When Cu on Zn's site next to Ga on Zn's site in wurtzite ZnO (P63mc) (charge 0) is calculated with r²SCAN, the Bader charge of O (one atom 1.2 Å from the defect's centre) is -1.27 e, the Bader charge of O (one atom 2.4 Å from the defect's centre) is -1.25 e, the Bader charge of O (mean over 2 atoms 2.5 Å from the defect's centre) is -1.27 e, the Bader charge of Zn (one atom 2.7 Å from the defect's centre) is 1.28 e, the Bader charge of O (one atom 2.7 Å from the defect's centre) is -1.29 e and the Bader charge of Zn (one atom 2.8 Å from the defect's centre) is 1.28 e.

When a Cl atom (in Cl3Si; bonded to Si; Cl-Si 2.01 Å; one of 2 alike) of reacted SiCl4 (split into Cl3Si (on O) and Cl (on In)) on (111)-oriented bixbyite In$_2$O$_3$ with a bare surface (θ = 0.56 nm⁻²) is calculated with PBEsol ΔSCF on r2SCAN+rVV10 geometries (remark: its lab check passed, but had no case like this; other products may be lower), the core-level Cl 2p3/2 binding energy (from the vacuum level of the adsorbate-free surface, calibrated to one measured line) is 205.65 eV.

When iPrOH adsorbed on fluorinated monoclinic ZrO2(-111), with 18.0 F per nm² (adsorbed as the whole molecule, 0.75 per square nanometre) is calculated with RPBE-D3//r2SCAN+rVV10 (remark: not checked against measurements; the surface is metastable, as it has a lower form; a bond of the surface opens), the adsorption energy (negative if bound) is -1.06 eV.

When the intermediate in the aqueous cleavage of the Si-Br bond of Si(SiH3)3-Br (a cluster model of silicon after a halogen's etch) by water (1 further explicit water, in pure water, associative path; at this point: adduct) is calculated with B3LYP-D4/C-PCM, the Si-Br distance (bond to the leaving group) is 2.679 Å, the Si-O distance (new bond) is 1.986 Å and the angle between the new bond and the bond to the leaving group is 178 degrees.